Calculated properties

r2SCAN+rVV10//rev-vdW-DF2 gives the reaction Rh(C2H4)2(acac)* → Rh(CH3C(O)CHC(CH2)O)(C2H4)2* + H* on Rh(111) precovered with 5.7 NH per nm² (1.57 nm² cell, acac: acetylacetonate) (remark: the same calculation in rev-vdW-DF2 missed its lab check on clean surfaces' barriers; the barrier may be far too high, as the path may not begin at the reactant's lowest pose; any barrier to entering the layer is left out; the slab's lower magnetic state isn't used) a transition-state energy relative to the gas-phase reactant of -0.71 eV.
DFT (PBEsol) predicts that VAl3 [I4/mmm] (D0₂₂, shear (001)/[010], all other stress components relaxed) (remark: not checked against measurements; in r2SCAN an instability sets in before the peak) has an engineering shear strain at peak shear stress of 26.3 %.